Simulation summary

With r²SCAN+rVV10, we obtain for a surface Mo atom (bonded to H, O and 10 Mo; 1.1 Å below the adsorbate-free surface's top heavy atom) beside intact adsorbed SiH3(NiPr2) on 0.5 ML O(3-fold hollow)/Mo(110)-(2×1) (at a coverage of 0.89/nm²) (remark: at best metastable, as a reacted form is lower) a d(Mo–H) of 1.93 Å, a d(Mo–O) of 2.09 Å, a shortest Mo–Mo bond length of 2.60 Å and a longest Mo–Mo bond length of 3.21 Å.